Relaxed structures from a DFT study of interstitial H near the interface of Si3N4 on the polar faces of Al0.25Ga0.75N

They can include metastable forms and reference structures, such as a clean host or a free molecule. Learned potentials proposed many of the starting structures, and made any amorphous part.

A periodic cell (Al20Ga55H22N146Si50, charge -1), relaxed in HSE06:
293
Lattice="11.4786 0 0 -0.4415 11.4701 0 -0.3003 -0.2072 23.7841" pbc="T T T"
H 7.352 10.464 0.087
N 0.004 6.625 0.535
N 9.136 4.401 0.715
N 10.009 1.26 0.843
N 3.778 2.716 0.819
N 0.723 3.493 0.834
N 6.043 5.031 0.767
N 4.252 11.082 0.779
N 6.918 2.004 0.881
N 8.261 7.385 0.929
N 5.19 8.05 0.925
N 2.06 8.919 0.869
N 10.484 9.72 0.899
N 1.558 0.443 1.043
N 3.054 5.811 0.986
N 7.416 10.441 1.091
Ga 10.098 7.866 1.334
Ga 3.306 0.903 1.443
Ga 8.637 2.534 1.402
Ga 5.612 3.21 1.42
Ga 2.526 4.09 1.45
Ga 10.926 4.859 1.39
Ga 7.795 5.587 1.438
Ga 1.739 7.059 1.379
Ga 6.471 0.29 1.463
Al 0.325 1.698 1.467
Al 4.722 6.274 1.455
Ga 6.936 8.641 1.547
Ga 3.847 9.339 1.506
Al 0.774 10.205 1.463
Al 9.173 10.979 1.497
N 10.927 4.846 3.317
N 10.066 7.843 3.308
N 6.478 0.213 3.417
N 3.454 0.963 3.399
N 0.311 1.771 3.362
N 8.72 2.541 3.377
N 5.604 3.337 3.385
N 2.532 4.058 3.409
N 7.785 5.558 3.373
N 4.789 6.336 3.381
N 1.695 7.118 3.384
N 3.856 9.327 3.435
N 0.818 10.078 3.37
N 9.178 10.929 3.37
N 6.905 8.619 3.466
Ga 1.65 0.452 3.941
Al 3.006 5.832 3.916
Ga 10.045 1.259 4.008
Ga 6.929 2.025 3.978
Ga 3.854 2.763 4.006
Ga 0.768 3.539 3.998
Ga 9.164 4.315 3.988
Al 6.05 5.067 3.986
Ga -0.07 6.608 3.998
Ga 8.291 7.351 3.982
Al 5.176 8.083 4.022
Al 2.102 8.856 4.014
Ga 10.514 9.635 3.982
Ga 7.392 10.432 4.02
Ga 4.296 11.148 4.057
N 1.667 0.462 5.918
N 6.947 1.962 5.944
N 3.861 2.753 5.949
N 0.749 3.553 5.95
N 9.227 4.316 5.935
N 6.08 5.048 5.873
N 2.973 5.844 5.852
N 8.308 7.366 5.923
N 5.164 8.132 5.904
N 2.139 8.852 5.915
N 10.512 9.647 5.925
N 10.066 1.234 5.951
N -0.058 6.56 5.953
N 7.385 10.456 5.964
N 4.334 11.131 6.007
Ga 8.727 2.51 6.535
Ga 2.543 4.058 6.538
Al 10.959 4.809 6.546
Ga 7.844 5.568 6.513
Ga 4.745 6.323 6.522
Al 1.697 7.093 6.496
Ga 6.947 8.641 6.522
Al 3.869 9.365 6.536
Al 6.512 0.215 6.559
Ga 3.424 0.967 6.584
Ga 0.362 1.742 6.58
Ga 5.633 3.268 6.551
Ga 10.087 7.869 6.552
Ga 0.81 10.147 6.57
Ga 9.182 10.915 6.568
N 10.979 4.792 8.436
N 7.809 5.557 8.444
N 1.713 7.091 8.385
N 3.91 9.327 8.423
N 6.517 0.214 8.457
N 3.408 1.001 8.543
N 0.405 1.701 8.547
N 8.739 2.507 8.474
N 5.611 3.288 8.505
N 2.598 4.009 8.495
N 4.812 6.316 8.481
N 10.092 7.906 8.49
N 6.932 8.622 8.462
N 0.835 10.188 8.539
N 9.197 10.912 8.515
Ga 9.184 4.316 9.036
Ga -0.049 6.602 9.037
Ga 8.301 7.358 9.031
Al 5.211 8.088 9.038
Ga 10.073 1.236 9.116
Ga 6.962 2 9.099
Al 3.882 2.758 9.117
Ga 0.832 3.517 9.145
Al 6.093 5.035 9.062
Ga 3.01 5.815 9.098
Ga 2.145 8.85 9.115
Ga 7.412 10.406 9.096
Ga 4.293 11.13 9.081
Al 1.705 0.452 9.183
Ga 10.547 9.691 9.205
N 6.129 4.997 10.95
N 8.344 7.376 10.934
N 5.215 8.084 10.919
N 3.899 2.761 11.01
N 9.194 4.319 10.953
N 2.968 5.839 11.04
N -0.016 6.638 10.956
N 4.26 11.041 11.017
N 1.681 0.448 11.101
N 10.062 1.295 11.053
N 7.031 1.977 11.06
N 0.821 3.497 11.136
N 2.184 8.793 11.071
N 7.428 10.407 11.05
N 10.558 9.75 11.216
Ga 10.967 4.863 11.533
Ga 6.464 0.164 11.595
Al 0.347 1.708 11.649
Al 8.779 2.583 11.563
Ga 5.667 3.224 11.632
Ga 7.859 5.618 11.598
Ga 4.785 6.274 11.56
Ga 10.1 7.895 11.611
Ga 6.987 8.593 11.57
Al 3.928 9.258 11.613
Ga 3.471 0.962 11.721
Al 1.672 7.065 11.679
Ga 2.609 4.058 11.79
Ga 9.129 11.025 11.761
Ga 0.954 10.104 11.864
H 0.218 1.528 13.225
H 3.706 1.118 13.291
N 6.118 0.022 13.426
N 8.925 2.957 13.359
N 5.044 6.106 13.444
N 10.809 5.189 13.456
N 8.092 5.766 13.508
N 1.409 7.135 13.549
N 10.008 7.801 13.497
N 7.006 8.278 13.451
N 4.092 8.669 13.549
N 5.605 3.137 13.721
N 2.985 4.293 13.653
N 9.039 -0.006 13.776
N 1.655 9.804 13.765
H 6.58 3.39 13.915
H 0 4.529 13.877
Si 9.164 4.559 13.935
H 4.28 9.602 13.947
Si 8.414 7.409 14.019
Si 5.521 7.611 14.045
Si -0.198 6.831 14.12
Si 4.59 4.655 14.202
H 0.511 2.678 14.283
Si 2.423 8.314 14.309
H 9.354 10.976 14.316
Si 5.656 1.356 14.461
Si 8.869 1.724 14.526
Si 6.984 11.185 14.482
N 0.612 3.4 15.004
N 7.306 1.385 15.137
Si 2.225 3.925 15.129
Si 0.983 10.582 15.052
N 1.611 0.79 15.28
N 10.749 10.618 15.386
N 10.17 1.839 15.647
N 9.236 4.296 15.598
N 3.431 2.764 15.688
N 5.72 7.662 15.75
N 8.484 7.848 15.719
N 4.708 0.492 15.761
N 6.627 10.185 15.788
N 4.759 4.857 15.921
N -0.359 6.788 15.863
Si -0.037 0.786 15.971
Si 10.663 3.449 16.012
N 2.845 8.03 15.997
Si 3.071 1.197 16.098
H 9.084 5.092 16.203
N 1.998 5.265 16.264
Si 7.062 8.595 16.303
Si 4.407 7.947 16.746
N 1.315 10.008 16.694
Si 4.614 3.364 16.812
Si 9.833 7.588 16.754
Si 5.309 10.882 16.781
H 6.502 2.071 16.936
Si 3.504 5.413 17.044
Si 0.532 5.767 17.006
Si -0.355 10.188 17.046
N 4.263 9.596 17.343
N -0.361 4.239 17.436
Si 2.533 9.169 17.437
N -0.122 0.327 17.648
N 5.763 2.388 17.565
N 2.606 1.389 17.727
H 6.847 6.045 17.683
N 10.316 8.933 17.75
N 9.431 6.431 17.945
N 4.114 6.713 17.949
N 6.846 0.131 18.037
N 3.597 4.028 18.039
N 7.083 8.783 18.014
H 2.072 0.65 18.157
N 0.623 6.771 18.438
H 8.653 2.231 18.569
N 9.65 2.262 18.732
Si 2.791 2.743 18.748
Si 7.956 6.005 18.651
Si 7.399 10.385 18.742
Si 10.08 3.927 18.844
Si 10.391 0.743 19.009
Si 5.892 1.304 19.022
N 8.388 4.455 19.224
Si 10.592 6.538 19.245
N 2.193 8.853 19.162
N 9.016 10.73 19.241
Si 10.19 9.353 19.498
Si 6.534 8.143 19.578
Si 4.301 6.294 19.674
N 5.058 -0.111 19.839
N 1.483 3.113 19.797
Si 1.623 7.305 19.779
N 3.996 2.219 19.853
N 10.974 4.974 19.906
N 5.449 4.905 20.045
N 2.592 5.9 20.126
N 7.501 6.852 20.098
N 4.927 7.933 20.129
N 6.474 2.487 20.244
N 9.882 7.802 20.166
N 6.712 9.752 20.204
N 2.242 0.343 20.282
Si 7.137 4.075 20.31
N 0.019 9.87 20.394
Si 1.679 10.088 20.391
N 11.169 0.982 20.515
Si 1.18 4.691 20.46
Si 3.844 0.691 20.644
Si 4.949 3.35 20.609
Si 1.227 1.644 20.745
Si 4.786 9.714 20.672
H -0.104 -0.018 20.77
Si 8.7 7.345 21.32
H 0.164 8.214 21.339
N 0.686 7.331 21.395
N 3.129 9.889 21.517
Si 7.253 10.018 21.842
N 7.333 4.316 22.062
N 8.361 0.182 22.204
H 7.55 0.802 22.159
N 4.481 3.624 22.245
N 0.749 4.768 22.177
N 9.544 5.96 22.199
N 8.166 8.652 22.247
N 4.097 0.937 22.327
N 1.66 2.248 22.335
N 5.513 10.088 22.287
H 5.431 6.129 22.395
N 10.08 2.885 22.478
Si -0.18 6.196 22.477
H 10.958 0.286 22.696
Si 8.945 4.333 22.717
Si 9.748 1.1 22.814
Si 5.735 4.739 22.788
Si 4.031 10.803 22.803
Si 3.393 2.388 22.876
Si 0.342 3.262 22.873
H 1.82 8.713 23.632
H 7.915 7.378 23.702
H 4.926 7.908 23.691
H 10.125 9.544 23.661

A periodic cell (Al40Ga110H43N292Si100, charge +1), relaxed in HSE06:
585
Lattice="11.0371 11.4701 0 -11.9201 11.4701 0 -0.3003 -0.2072 23.7841" pbc="T T T"
H -4.169 10.312 0.015
H 7.267 10.321 0.015
N 0.041 6.632 0.531
N -1.722 12.675 0.472
N 9.77 12.668 0.468
N -0.402 18.108 0.53
N -2.306 4.413 0.675
N -2.747 15.883 0.675
N 0.745 3.527 0.833
N 2.123 8.903 0.842
N -0.914 9.684 0.824
N -7.177 11.077 0.767
N 4.305 11.079 0.768
N -4.928 13.454 0.794
N 6.548 13.452 0.797
N -8.093 14.186 0.828
N 3.39 14.188 0.828
N 0.31 14.996 0.833
N -5.83 16.502 0.76
N 5.647 16.5 0.76
N 1.685 20.378 0.828
N -1.357 21.159 0.813
N -3.172 7.375 0.915
N -6.232 8.044 0.909
N 5.241 8.045 0.911
N -10.27 11.898 0.892
N -3.617 18.848 0.914
N 3.1 5.809 0.953
N -4.003 10.421 1.003
N 7.464 10.423 0.999
N 1.194 11.889 0.955
N 2.659 17.28 0.958
Ga -3.171 13.971 1.239
Ga 8.287 13.983 1.244
Ga -1.338 7.863 1.331
Al -2.222 10.973 1.318
Al 9.235 10.97 1.312
Ga -1.785 19.32 1.329
Al 0.345 1.739 1.381
Ga -0.534 4.891 1.392
Ga -3.649 5.579 1.439
Ga 1.788 7.057 1.372
Al 0.84 10.193 1.422
Ga -5.362 11.747 1.42
Ga 6.089 11.748 1.423
Ga 2.92 12.367 1.433
Al -0.035 13.152 1.354
Ga -6.218 14.674 1.396
Ga 5.242 14.665 1.393
Ga -0.968 16.342 1.391
Ga -4.084 17.047 1.439
Ga 1.344 18.514 1.371
Al 0.382 21.599 1.432
Ga 2.578 4.108 1.457
Al 4.763 6.274 1.451
Ga -4.486 8.632 1.544
Ga 6.982 8.633 1.542
Ga -7.567 9.322 1.493
Ga 3.899 9.334 1.494
Ga -8.47 12.389 1.468
Ga 2.137 15.566 1.454
Al 4.323 17.739 1.451
N -2.679 2.517 3.248
N -2.252 10.94 3.234
N 9.228 10.94 3.226
N -3.129 13.988 3.248
N 0.376 1.736 3.259
N -0.512 4.843 3.304
N -1.376 7.841 3.29
N 0.861 10.077 3.328
N -0.084 13.23 3.269
N -0.956 16.322 3.303
N -1.814 19.32 3.287
N 0.426 21.579 3.305
N 2.574 4.054 3.399
N -3.652 5.549 3.362
N -6.652 6.332 3.37
N 4.825 6.33 3.37
N 1.733 7.113 3.367
N -4.531 8.616 3.449
N 6.948 8.615 3.448
N -7.582 9.325 3.414
N 3.897 9.324 3.418
N -5.397 11.678 3.365
N 6.085 11.678 3.368
N -8.443 12.422 3.377
N 3.052 12.429 3.379
N -6.261 14.792 3.352
N 5.221 14.794 3.352
N 2.133 15.53 3.4
N -4.094 17.021 3.361
N 1.289 18.595 3.363
Al 3.042 5.834 3.922
Ga -0.931 9.649 3.931
Ga 1.245 11.92 3.915
Ga -1.821 12.715 3.94
Ga 9.651 12.709 3.943
Ga -4.919 13.486 3.929
Ga 6.554 13.485 3.927
Ga -2.717 15.759 3.949
Al 2.6 17.303 3.917
Ga -1.381 21.122 3.93
Ga 0.805 3.527 3.966
Ga -2.277 4.291 3.951
Ga -0.032 6.61 3.992
Ga -3.147 7.343 3.978
Al -6.26 8.078 4.015
Al 5.214 8.081 4.013
Al 2.139 8.856 3.997
Ga -4.022 10.436 3.971
Ga 7.447 10.435 3.969
Ga -7.126 11.138 4.04
Ga 4.342 11.146 4.035
Ga -10.23 11.922 3.975
Ga -8.015 14.237 3.994
Ga 3.461 14.228 3.986
Ga 0.362 14.993 3.963
Al -5.831 16.53 3.973
Al 5.647 16.527 3.973
Ga -0.476 18.079 3.991
Ga -3.591 18.815 3.977
Al 1.701 20.328 3.995
N 2.999 5.841 5.846
N 2.557 17.317 5.843
N -1.377 1.228 5.888
N 0.774 3.54 5.914
N -2.226 4.3 5.897
N -0.031 6.557 5.939
N -3.144 7.361 5.911
N -6.288 8.132 5.891
N 5.193 8.129 5.891
N -9.318 8.858 5.891
N 2.165 8.851 5.896
N -0.943 9.651 5.88
N -4.057 10.456 5.919
N 7.425 10.456 5.918
N -10.225 11.932 5.91
N 1.253 11.932 5.888
N -1.823 12.698 5.891
N -4.933 13.429 5.897
N 6.548 13.429 5.896
N -8.026 14.218 5.927
N 3.454 14.222 5.926
N 0.333 15.016 5.916
N -2.668 15.771 5.897
N -5.813 16.513 5.856
N 5.666 16.514 5.856
N -0.473 18.031 5.937
N -3.583 18.832 5.91
N -1.379 21.124 5.874
N -7.112 11.132 5.981
N 4.37 11.13 5.983
Ga -2.718 2.5 6.513
Ga 2.569 4.053 6.525
Al -0.497 4.802 6.523
Ga -3.606 5.559 6.498
Ga -6.705 6.32 6.515
Ga 4.774 6.321 6.516
Al 1.722 7.094 6.491
Ga -1.366 7.874 6.534
Ga -4.502 8.645 6.506
Ga 6.975 8.644 6.505
Al -7.584 9.364 6.525
Al 3.895 9.365 6.523
Ga 0.832 10.147 6.547
Ga -2.266 10.917 6.543
Ga 9.211 10.917 6.544
Al -5.369 11.684 6.534
Al 6.106 11.684 6.531
Ga -3.156 13.969 6.512
Ga -6.249 14.73 6.535
Ga 5.227 14.73 6.532
Ga 2.128 15.523 6.52
Al -0.937 16.272 6.522
Ga -4.046 17.028 6.497
Al 1.28 18.564 6.489
Ga -1.807 19.343 6.533
Ga 0.38 1.742 6.571
Ga -10.648 10.141 6.563
Ga -8.46 12.437 6.579
Ga 3.011 12.436 6.562
Ga -0.056 13.208 6.555
N -0.486 4.788 8.417
N -3.651 5.552 8.431
N 1.726 7.093 8.379
N -4.533 8.626 8.447
N 6.946 8.626 8.447
N -7.557 9.329 8.412
N 3.923 9.328 8.411
N -5.384 11.686 8.434
N 6.097 11.686 8.433
N -0.929 16.261 8.416
N -4.093 17.023 8.431
N 1.285 18.567 8.377
N 0.417 1.7 8.53
N -2.72 2.5 8.451
N 2.611 4.006 8.481
N -6.652 6.315 8.472
N 4.826 6.314 8.473
N -1.373 7.909 8.473
N -10.633 10.19 8.524
N 0.846 10.19 8.518
N -2.268 10.914 8.493
N 9.213 10.914 8.492
N -8.496 12.47 8.53
N 2.982 12.471 8.523
N -0.025 13.17 8.524
N -3.163 13.972 8.452
N -6.29 14.753 8.489
N 5.19 14.754 8.488
N 2.17 15.478 8.478
N -1.814 19.382 8.471
Ga -2.28 4.309 9.029
Ga -0.038 6.602 9.026
Ga -3.165 7.358 9.017
Al -6.255 8.088 9.029
Al 5.222 8.089 9.029
Ga -2.721 15.78 9.028
Ga -0.48 18.072 9.025
Ga -3.607 18.829 9.016
Ga -1.393 1.234 9.113
Ga 0.843 3.517 9.136
Al -5.372 5.032 9.051
Ga 3.021 5.815 9.091
Ga -9.323 8.854 9.114
Ga 2.154 8.857 9.109
Ga -4.051 10.408 9.086
Ga 7.426 10.408 9.086
Ga -7.166 11.131 9.07
Ga 4.31 11.133 9.063
Ga -1.832 12.705 9.108
Ga -4.939 13.468 9.093
Ga 6.539 13.468 9.091
Al -8.022 14.229 9.108
Al 3.456 14.228 9.101
Ga 0.402 14.985 9.129
Al -5.813 16.503 9.052
Ga 2.58 17.284 9.09
Ga -0.919 9.693 9.191
Al -10.203 11.923 9.173
Al 1.276 11.923 9.165
Ga -1.363 21.162 9.196
N -5.351 4.998 10.943
N -0.019 6.639 10.948
N -3.137 7.379 10.924
N -6.268 8.083 10.915
N 5.211 8.082 10.915
N -5.792 16.468 10.944
N -0.46 18.11 10.947
N -3.578 18.849 10.923
N -2.283 4.311 10.951
N 2.964 5.839 11.037
N -4.049 10.409 11.048
N 7.43 10.409 11.047
N -7.213 11.045 11.007
N 4.265 11.045 11.002
N -1.852 12.764 11.05
N -8.018 14.234 11.005
N 3.461 14.234 11
N -2.725 15.781 10.951
N 2.523 17.311 11.035
N -1.411 1.293 11.053
N 0.82 3.495 11.129
N -9.301 8.805 11.078
N 2.177 8.804 11.075
N -10.234 11.92 11.092
N 1.245 11.92 11.087
N -4.883 13.449 11.062
N 6.596 13.449 11.06
N 0.378 14.966 11.124
N -0.922 9.752 11.208
N -1.364 21.223 11.21
Ga -0.512 4.864 11.527
Ga -0.952 16.333 11.525
Al 0.352 1.707 11.649
Al -2.694 2.577 11.578
Ga -3.618 5.617 11.582
Ga -6.696 6.269 11.557
Ga 4.782 6.269 11.558
Ga -1.382 7.898 11.603
Ga -4.496 8.593 11.565
Ga 6.982 8.593 11.564
Al -7.552 9.262 11.603
Al 3.925 9.262 11.6
Ga -5.454 11.636 11.594
Ga 6.023 11.636 11.592
Al -0.088 13.177 11.644
Al -3.133 14.047 11.577
Ga -6.25 14.698 11.631
Ga 5.226 14.697 11.628
Ga -4.059 17.087 11.581
Ga -1.824 19.367 11.604
Al 1.668 7.07 11.675
Ga -8.445 12.435 11.707
Ga 3.033 12.435 11.703
Al 1.226 18.539 11.676
Ga 2.604 4.057 11.784
Ga -2.348 11.026 11.754
Ga 9.129 11.025 11.758
Ga 2.162 15.526 11.78
Ga -10.537 10.115 11.867
Ga 0.942 10.116 11.864
H 0.236 1.506 13.227
H -0.205 12.978 13.223
H -8.213 12.588 13.29
H 3.267 12.59 13.285
N -2.537 2.944 13.383
N -5.824 11.493 13.427
N 5.654 11.493 13.425
N -2.978 14.414 13.383
N -0.683 5.196 13.454
N -3.403 5.765 13.495
N -6.47 6.1 13.454
N 5.008 6.1 13.455
N 1.387 7.154 13.547
N -1.492 7.809 13.495
N -4.504 8.273 13.451
N 6.974 8.273 13.451
N -1.125 16.667 13.452
N -3.845 17.234 13.495
N 0.945 18.625 13.547
N -1.935 19.28 13.495
N -7.425 8.684 13.554
N 4.052 8.684 13.553
N 2.949 4.276 13.661
N -6.348 14.607 13.734
N 5.129 14.607 13.731
N 2.506 15.748 13.658
N -9.906 9.831 13.813
N 1.569 9.83 13.813
N -2.9 11.474 13.807
N 8.577 11.473 13.807
H -0.019 4.532 13.877
Si -2.327 4.563 13.929
H -7.218 9.617 13.945
H 4.259 9.617 13.944
H -5.378 14.862 13.948
H 6.099 14.861 13.945
Si -2.769 16.033 13.928
H -0.46 16.002 13.875
Si -3.088 7.406 14.006
Si -5.994 7.61 14.041
Si 5.483 7.611 14.041
Si -3.531 18.876 14.006
Si -0.219 6.837 14.113
Si -0.662 18.307 14.113
Si -7.371 16.12 14.217
Si 4.107 16.12 14.215
H 0.451 2.65 14.306
Si 2.378 8.345 14.313
H 0.009 14.119 14.306
Si 1.937 19.815 14.312
H -2.161 10.982 14.358
H 9.316 10.981 14.359
Si -4.522 11.194 14.489
Si 6.954 11.193 14.489
Si -6.308 12.823 14.456
Si 5.168 12.822 14.454
Si -3.078 13.196 14.567
Si 8.399 13.195 14.567
N 0.555 3.388 15.011
N 0.113 14.86 15.009
Si 2.174 3.905 15.127
Si -10.579 10.606 15.109
Si 0.897 10.605 15.109
Si 1.732 15.376 15.124
N -4.656 12.859 15.153
N 6.821 12.859 15.151
N -10.39 12.277 15.383
N 1.085 12.276 15.38
N -0.806 10.653 15.53
N -1.245 22.125 15.527
N -2.274 4.316 15.597
N -2.716 15.786 15.595
N -3.019 7.853 15.713
N -8.55 14.216 15.712
N 2.927 14.216 15.708
N -3.463 19.322 15.713
N -1.378 1.839 15.766
N -5.794 7.655 15.753
N 5.682 7.655 15.753
N -4.892 10.18 15.788
N 6.584 10.181 15.788
N -7.259 11.947 15.772
N 4.218 11.947 15.769
N -1.82 13.309 15.768
N -0.39 6.787 15.866
N 4.256 16.308 15.947
N -0.834 18.257 15.865
Si -0.862 3.459 16.025
N -8.673 8.049 16.004
N 2.803 8.047 16.006
Si -1.303 14.93 16.024
N -7.221 16.308 15.95
Si -0.095 0.811 16.13
Si -0.537 12.28 16.134
Si -8.893 12.654 16.146
Si 2.582 12.654 16.142
H -2.438 5.107 16.203
H -2.88 16.577 16.202
N 1.943 5.252 16.257
Si -4.448 8.59 16.288
Si 7.028 8.59 16.288
N 1.5 16.725 16.253
Si -1.676 7.582 16.746
Si -7.109 7.932 16.745
Si 4.367 7.934 16.745
N -10.198 10.023 16.748
N 1.28 10.024 16.747
Si -2.121 19.051 16.744
Si -6.211 10.868 16.774
Si 5.265 10.87 16.774
Si -7.387 14.818 16.844
Si 4.089 14.818 16.842
H -5.512 13.525 16.925
H 5.968 13.529 16.926
Si 0.487 5.752 17.005
Si 0.045 17.221 17.003
Si 3.436 5.398 17.056
Si -0.37 10.2 17.148
Si 2.993 16.868 17.054
Si -0.812 21.67 17.144
Si -8.971 9.163 17.439
Si 2.505 9.164 17.444
N -7.239 9.579 17.378
N 4.237 9.58 17.377
N -0.414 4.215 17.469
N -0.856 15.686 17.468
N -6.233 13.832 17.583
N 5.244 13.834 17.581
H -4.673 6.055 17.697
H -5.116 17.525 17.702
N -1.182 8.915 17.788
N -9.328 12.83 17.794
N 2.147 12.831 17.788
N -1.627 20.386 17.783
N -0.146 0.316 17.857
N -2.08 6.433 17.942
N -0.589 11.785 17.86
N -2.523 17.903 17.942
N 4.048 6.707 17.952
N -4.401 8.771 18.005
N 7.075 8.771 18.005
N -5.078 11.592 18.033
N 6.396 11.595 18.032
N 3.606 18.177 17.951
N 3.497 4.01 18.066
N 3.052 15.482 18.061
H -9.903 12.099 18.184
H 1.586 12.095 18.189
N 0.6 6.747 18.44
N 0.158 18.219 18.438
H -3.163 13.613 18.494
H 8.293 13.62 18.532
Si -3.551 5.998 18.649
Si -4.111 10.362 18.728
Si 7.359 10.363 18.727
Si -3.993 17.467 18.651
Si -9.248 14.207 18.797
Si 2.23 14.205 18.794
Si -1.422 3.896 18.903
Si -1.86 15.363 18.905
N -1.834 2.213 18.978
Si -6.009 12.752 19.007
Si 5.458 12.755 19.008
N -2.273 13.682 18.979
N -3.126 4.435 19.2
Si -0.914 6.517 19.225
N -9.37 8.846 19.18
N 2.106 8.848 19.184
N -3.567 15.904 19.201
Si -1.355 17.985 19.224
Si -1.124 0.685 19.261
N 8.97 10.674 19.349
Si -1.558 12.157 19.274
N -2.504 10.674 19.355
Si -1.371 9.3 19.487
Si -1.819 20.768 19.479
Si -4.98 8.128 19.565
Si 6.496 8.128 19.566
Si 4.268 6.286 19.67
Si 3.827 17.752 19.669
N 1.297 3.037 19.83
Si 1.599 7.27 19.783
N -6.942 11.415 19.815
N 4.537 11.409 19.813
N 0.859 14.504 19.825
Si 1.158 18.737 19.782
N -0.551 4.982 19.933
N -0.991 16.452 19.933
N -8.127 13.775 20.002
N 3.372 13.768 19.978
N -6.501 16.383 20.033
N 4.978 16.382 20.03
N 2.558 5.863 20.126
N -3.984 6.865 20.1
N -6.587 7.931 20.119
N 4.891 7.93 20.121
N 2.118 17.335 20.126
N -4.425 18.337 20.103
N -1.583 7.777 20.17
N -4.843 9.758 20.168
N 6.637 9.755 20.17
N -5.532 13.96 20.225
N 5.953 13.96 20.225
N -2.024 19.247 20.168
Si -4.38 4.061 20.291
Si -4.818 15.529 20.293
N -0.027 9.89 20.442
Si -9.764 10.061 20.41
Si 1.717 10.066 20.423
N -9.79 11.789 20.363
N 1.696 11.792 20.359
N -0.472 21.363 20.43
Si 1.122 4.669 20.462
Si 0.683 16.131 20.465
Si -6.694 9.742 20.645
Si -7.03 14.844 20.608
Si 4.45 14.841 20.611
Si 4.781 9.744 20.651
Si -8.156 12.206 20.652
Si 3.328 12.206 20.653
Si 1.118 1.606 20.888
Si 0.686 13.073 20.904
H -0.83 22.183 20.931
N -0.496 0.937 20.994
H -0.385 10.702 20.957
N -0.933 12.409 20.997
Si -2.789 7.378 21.316
Si -3.229 18.849 21.316
H -0.301 19.692 21.342
N 0.694 7.361 21.4
H 0.148 8.221 21.351
N 0.253 18.839 21.399
N -8.342 9.893 21.517
N 3.14 9.891 21.519
Si -4.213 10.093 21.762
Si 7.26 10.092 21.765
N -4.138 4.329 22.032
N -3.546 11.747 22.019
N 7.927 11.752 22.02
N -4.576 15.795 22.033
N 0.775 4.822 22.181
N -1.935 6.031 22.213
N -3.281 8.743 22.176
N 8.208 8.75 22.177
N 0.33 16.302 22.181
N -2.378 17.503 22.213
N -5.946 10.15 22.253
N 5.532 10.15 22.255
H -4.352 12.296 22.333
H 7.118 12.301 22.327
N -7.878 12.404 22.34
N 3.625 12.413 22.331
N -7.414 15.117 22.27
N 4.062 15.117 22.267
Si -1.68 1.263 22.355
N 1.641 2.258 22.415
N -1.382 3.036 22.381
H -6.023 6.145 22.393
H 5.46 6.145 22.392
Si -2.108 12.727 22.372
N 1.223 13.769 22.394
N -1.814 14.507 22.381
Si -0.168 6.237 22.489
Si -0.612 17.71 22.486
Si -2.531 4.413 22.684
Si -2.964 15.877 22.685
Si -7.42 10.825 22.794
Si 4.05 10.83 22.802
Si -6.156 16.227 22.788
Si 5.314 16.224 22.788
Si 0.35 3.349 22.888
Si -8.494 13.891 22.887
Si 2.977 13.884 22.891
Si -0.075 14.821 22.892
H 1.892 8.686 23.607
H -1.26 9.461 23.586
H 1.458 20.136 23.593
H -1.732 20.914 23.575
H -3.526 7.335 23.69
H -6.499 7.884 23.673
H 4.97 7.891 23.676
H -10.516 11.765 23.659
H -3.97 18.805 23.688
